SCAN run on tetragonal PtTa (P4/nmm, tetragonal) finished: electronic DOS in a window of about ±0.2 eV centered on the Fermi energy = 0.432 states/eV per atom, Fermi-surface average of vF = 5.978 10⁵ m/s
r²SCAN run on trigonal CGe₆Sn (P3m1, trigonal), +0.75% uniaxial strain parallel to [0001] (remark: without LO-TO splitting) finished: highest Γ-point phonon frequency = 588 cm-1
WC run on orthorhombic RuTa₃W₄ (Pmm2, orthorhombic) (remark: doubtful: it includes the strain energy of another functional's geometry) finished: formation enthalpy = 0.1 eV per atom
HSE06 run on Mg3Zn2O5 (C2/m), -0.75% biaxial strain in the (010) plane finished: computed band gap Eg = 4.5 eV
MS0 run on orthorhombic Br₃CsIn (Imm2, orthorhombic) finished: volume per atom = 46 Å^3/atom
HSE06 run on TiHf2CN2 (I4mm), on the lattice of TiNb2CN2 finished: electronic DOS in a window of about ±0.2 eV centered on the Fermi energy = 0.233 states/eV per atom
HSE06 run on 2H-CuAlO2 (P63/mmc), +1.6% biaxial strain in the (10-10) plane, other dimensions held finished: frequency of the lowest Γ-point optical mode (negative values denote imaginary frequencies) = 79.12 cm-1
rVV10 run on rhombohedral AlBi₃S₆ (R3m, rhombohedral) finished: volume per atom = 25 Å^3/atom
GGA-PBEsol run on orthorhombic AuPt₅ (Cmmm, orthorhombic) finished: computed band gap Eg = 0.0 eV
GGA-PBEsol run on cubic FeInMn₂ (F4̄3m, cubic), constrained to the Mn₂FeAl lattice (remark: doubtful) finished: computed band gap Eg = 0.0 eV
EAM (force field) run on tetragonal Ag₂Au (I4/mmm, tetragonal), +3% biaxial strain parallel to (001), zero out-of-plane strain finished: frequency of the lowest Γ-point optical mode (negative values denote imaginary frequencies) = 74.18 cm-1
N12 run on hexagonal N₆NbTa₅ (P6̄, hexagonal) finished: volume per atom = 11 Å^3/atom